Formula	Case	Functional	Remark	Barrier height from the adsorbed reactant to the transition state [eV]	Reverse activation energy relative to the separately adsorbed products [eV]
the reaction CH3OH* → CH3O* + H* on Rh(111) precovered with 1.3 hfac per nm²	1.57 nm² cell, hfac: hexafluoroacetylacetonate	r²SCAN+rVV10//rev-vdW-DF2	the same calculation in rev-vdW-DF2 missed its lab check on clean surfaces' barriers; the barrier may be too high, as the path starts above the reactants' lowest state; the slab's lower magnetic state isn't used	1.35	1.26